DFT results

At the r²SCAN+rVV10 level, a single layer of NbOI$_{2}$-type NbOI$_{2}$ (at -2% strain along the halogen-bridged axis with the other axis held, uniform polarization reversal at fixed lattice, at the transition state) (remark: not checked against measurements) shows a shortest Nb-O distance (Nb with 6 neighbors) of 1.84 Å, a longest Nb-O distance (Nb with 6 neighbors) of 2.05 Å, a shortest Nb-I distance (Nb with 6 neighbors) of 2.78 Å and a longest Nb-I distance (Nb with 6 neighbors) of 2.88 Å.
At the r²SCAN+rVV10 level, a single layer of NbOI$_{2}$-type NbOF$_{2}$ (uniform polarization reversal at fixed lattice, at the transition state) (remark: not checked against measurements) shows a shortest Nb-O distance (Nb with 6 neighbors) of 1.83 Å, a longest Nb-O distance (Nb with 6 neighbors) of 2.01 Å, a shortest Nb-F distance (Nb with 6 neighbors) of 2.06 Å and a longest Nb-F distance (Nb with 6 neighbors) of 2.11 Å.